Simulation summary

With HSE06@PBE, we obtain for a sheet of Ga2SeS (R3m) (4 layers) (remark: doubtful) a VBM depth below vacuum of 6.27 eV.